Calculated properties

rhombohedral C5HfNb2Ti2 (space group R3m), neutral Nb_Ti (site 2 of 2), 40-atom supercell, referenced to the pure elements by DFT (r2SCAN) -> E_form 0.51 eV
Zr2FeSi2 (space group C2/m), neutral Fe vacancy, 30-atom cell, from the pure elements by DFT-LDA (remark: doubtful: it includes the strain energy of another functional's geometry) -> E_form 1.86 eV
tetragonal AgCa2In5 (space group I4/mmm), neutral V_In (next to 4 Ca and 8 In), 32-atom supercell, referenced to the pure elements by DFT (r2SCAN) -> E_form 0.86 eV
orthorhombic CoScSn4 (space group Fmmm), neutral H_i, 24-atom supercell, referenced to the pure elements by DFT (PBEsol) -> E_form 0.12 eV
hexagonal CaCu2Pt3 (space group P6/mmm) by MS1 -> density of states within about 0.4 eV of the Fermi energy 0.585 states/eV per atom
rhombohedral CrMn4Se8 (space group R-3m), neutral Se_i, supercell size: 26 atoms by PBEsol+DMFT -> highest long-lived on-site d-electron moment in the paramagnetic (PM) phase 4.094 μ_B, largest instantaneous d-shell magnetic moment 4.183 μ_B
Ag2IrCu21 (space group P2/m) by DFT (r2SCAN) -> density of states within about 0.4 eV of the Fermi energy 0.323 states/eV per atom, ΔE_mix vs. Pmmm AgCu7 and Pmmm IrCu7 5.475 meV/atom
rhombohedral F6RaSn (space group R-3) by hybrid DFT (HSE06) -> calculated bandgap energy 7.55 eV
cubic GePtSr(001) surface (space group P213), 9.9 Å slab by DFT (r2SCAN) -> ⟨d_NN⟩ 2.611 Å, slab thickness between the outermost nuclei 8.143 Å, shortest nearest-neighbor distance 2.386 Å
rhombohedral S6SiSn3 (space group R3) by hybrid DFT (HSE06) (remark: doubtful: it includes the strain energy of another functional's geometry) -> ΔE_f -0.32 eV/atom
tetragonal Au4Cu3 (space group I4/mmm) by optPBE-vdW -> density of states within about 0.2 eV of the Fermi energy 0.292 states/eV per atom
tetragonal Hg2MgTe5Zn2 (space group I-4m2) by PBEsol+D3 -> calculated bandgap energy 0.48 eV